r2SCAN+rVV10 gives the etch step *RhBr + *Br → RhBr2(g) (the Rh is an adatom, and takes Br from the terrace) on (111) surface of rhodium carrying 1.0 Br per nm² on the terrace (0.99 nm² surface cell) (remark: not checked against measurements; r2SCAN+rVV10's magnetism here may be an artefact; the open-shell product is less sure; the saddle may be that of another motion) a maximum energy climb along the path through desorption, from any state to a later one of 5.01 eV. HSE06-D3(BJ)//r2SCAN+rVV10 predicts that the reaction O-H* + (O)2Zr(NMe2)2* → (O)3Zr(NMe2)* + HNMe2 (later ligand exchange; following O-H* + Zr(NMe2)4 → O-Zr(NMe2)3* + HNMe2 and then O-H* + O-Zr(NMe2)3* → (O)2Zr(NMe2)2* + HNMe2; the grafted Zr is bonded to two O of the surface) on amorphous SiO₂ surface with an OH density of 4.1 nm⁻² (1.45 nm² surface cell) (remark: r2SCAN+rVV10 missed its lab check on barriers; may be largely strain; no saddle was found; one patch of a glass that a learned potential made) has an overall barrier height, largest energy difference between any state and a later, higher one, counting desorption of 0.99 eV. rev-vdW-DF2 predicts that subsurface N migration toward the (111) surface of Cu (initial state: most stable subsurface site down to 2.15 Å, final state: most stable surface site, 2.0 N atoms nm⁻²) has an overall activation barrier E_a (not ZPE-corrected) of 0.34 eV, a shift in activation energy due to zero-point vibrations of -0.01 eV and a frequency factor at 300 °C of 6.5e+12 s⁻¹. BEEF-vdW on rescaled rev-vdW-DF2 geometries gives near-surface outward diffusion of atomic C in the Si-terminated CoSi₂(111) slab (initial state: most stable subsurface site down to 2.58 Å, final state: most stable surface site, 2.0 C atoms nm⁻²) (remark: not checked against measurements; the thin clean slab is slightly more stable with its upper planes slid) an overall activation barrier E_a (not ZPE-corrected) of 0.32 eV. rev-vdW-DF2//r2SCAN+rVV10 predicts that the reaction Cl(g) + H* → HCl(g) (abstraction by a radical) at a surface Si atom on H-covered Si(001)-2×1 (2.36 nm² cell) (remark: r2SCAN+rVV10 missed its lab check on barriers; no saddle was found; the barrier from the intact adsorbed state is unknown; the path is probably at a poor site) has an overall barrier height, largest energy difference between any state and a later, higher one, counting desorption of 0.24 eV. ωB97M-V//r2SCAN+rVV10 gives the reaction Mg(C5H5)2(g) + NH2* → NH(MgC5H5)* + C5H6(g) (exchange with a surface group; the two bonds swap partners) at a surface Ga atom on otherwise adsorbate-free In₀.₂₅Ga₀.₇₅N(101̄0) surface (adjacent N-H group, surface supercell of 1.39 nm²) (remark: not checked against measurements; a higher saddle may lie on the way; a lower path may exist; one random arrangement of the alloy; the saddle covers only a later part of the step) an overall barrier height, largest energy difference between any state and a later, higher one, counting desorption of 2.46 eV. HSE06-D3(BJ)//r2SCAN+rVV10 gives the reaction O-H* + Ta(NtBu)(NEt2)3 → O-Ta(NtBu)(NEt2)2* + HNEt2 (first ligand exchange) on hydroxylated hexagonal La₂O₃(0001) (10.0 OH nm⁻²) (1.20 nm² surface cell) (remark: r2SCAN+rVV10 missed its lab check on barriers; crowded by its periodic images; includes a rearrangement after desorption) an overall barrier height, largest energy difference between any state and a later, higher one, counting desorption of 0.36 eV. ωB97M-V//r2SCAN+rVV10 gives the reaction O-H* + Hf(OtBu)4 → O-Hf(OtBu)3* + tBuOH (first ligand exchange) on monoclinic HfO₂(1̄11) ALD starting surface with 2.3 terminal hydroxyls and 2.3 bridging hydroxyls (OH) per nm² (1.31 nm² surface cell) (remark: r2SCAN+rVV10 missed its lab check on barriers; a higher saddle may lie on the way) an overall barrier height, largest energy difference between any state and a later, higher one, counting desorption of 1.69 eV. rev-vdW-DF2 predicts that H migration at Al(111) (toward the bulk) (H coverage 2.0 atoms/nm², from the most stable surface site to the most stable subsurface site up to 2.15 Å deep) has an overall activation barrier E_a (not ZPE-corrected) of 0.55 eV, a shift in activation energy due to zero-point vibrations of -0.05 eV and a frequency factor at 300 °C of 1.1e+13 s⁻¹. RPBE//r2SCAN+rVV10 predicts that the etch step *Co + *Cl → CoCl(g) (the Co is an adatom, and takes Cl from the terrace) on (0001) surface of cobalt carrying 1.2 Cl per nm² on the terrace (0.84 nm² surface cell) (remark: not checked against measurements; the open-shell product is less sure) has a maximum energy climb along the path through desorption, from any state to a later one of 2.81 eV. r2SCAN+rVV10 predicts that the reaction GeH4(g) + Cl* → GeH3* + HCl(g) (exchange with a surface group; the two bonds swap partners) at a surface Si atom on Cl-covered Si(001)-2×1 (2.36 nm² cell) (remark: not checked against measurements; includes a rearrangement after desorption) has an overall barrier height, largest energy difference between any state and a later, higher one, counting desorption of 1.84 eV. rev-vdW-DF2//r2SCAN+rVV10 gives the etch step *NbBr3 + *Br → NbBr4(g) (the Nb is an adatom, and takes Br from the terrace) on (110) surface of niobium carrying 0.8 Br per nm² on the terrace (1.23 nm² surface cell) (remark: not checked against measurements; the open-shell product is less sure; the saddle may be that of another motion) a maximum energy climb along the path through desorption, from any state to a later one of 6.28 eV. r2SCAN+rVV10 predicts that the etch step *MoOF + *F → MoOF2(g) (the Mo is an adatom, and takes F from the terrace) on (110) surface of molybdenum carrying 3.6 F per nm² on the terrace (1.12 nm² surface cell) (remark: not checked against measurements; a higher saddle may lie on the way; a lower path may exist; the open-shell product is less sure) has a maximum energy climb along the path through desorption, from any state to a later one of 5.16 eV. r2SCAN+rVV10 predicts that the etch step *PtF4 + *F → PtF5(g) (the Pt is an adatom, and takes F from the terrace) on (111) surface of platinum carrying 3.7 F per nm² on the terrace (1.07 nm² surface cell) (remark: not checked against measurements; its electronic state is in doubt; other bonds change too; the open-shell product is less sure) has a maximum energy climb along the path through desorption, from any state to a later one of 4.41 eV. r2SCAN+rVV10 on rescaled rev-vdW-DF2 geometries gives inward diffusion of O at the Al-terminated γ-TiAl(110) surface (indices of the four-atom cell, 1.5 O atoms/nm², from its most stable site up to 2.15 Å deep to that 2.15 to 5 Å deep) (remark: not checked against measurements; the slab may have a lower magnetic state) an overall activation barrier E_a (not ZPE-corrected) of 1.52 eV. HSE06-D3(BJ)//r2SCAN+rVV10 predicts that the ligand transfer F* + BCl3 → Cl* + BFCl2, which hands Cl to a top Al atom (originally bonded to 3 O and 3 F; already with 1 Cl in place of as many F) on fluorinated (0001)-oriented alpha-phase Al₂O₃, fluorine areal density 15.3×10¹⁴ cm⁻² (1.37 nm² surface cell) (remark: r2SCAN+rVV10 missed its lab check on barriers; a surface atom is also pulled from its site; the product has a lower form) has a maximum energy climb along the path through desorption, from any state to a later one of 2.42 eV.